DFT results

With r²SCAN+rVV10, we obtain for AlMe2(OiPr) adsorbed on hydroxylated wurtzite ZnO(10-10), with 3.0 terminal OH, 3.0 bridging OH and 3.0 H2O per nm² (non-dissociative adsorption, θ = 0.75 nm⁻²) an E_def,surf of 1.00 eV, an energy cost of distorting the adsorbate from its free geometry to its adsorbed geometry of 0.62 eV, an interaction energy of the deformed adsorbate and surface of -3.84 eV and a nonlocal correlation contribution to the adsorption energy (dispersion) of -0.51 eV. With r²SCAN, we obtain for manganese on the Al sublattice at the Σ3 (111)[1-10] symmetric tilt grain boundary in NiAl with the CsCl structure (solute concentration per unit boundary area: 1.76 nm⁻²) (remark: not checked against measurements) a segregation energy relative to the equivalent site in bulk NiAl (negative if bound), most stable site of -0.13 eV.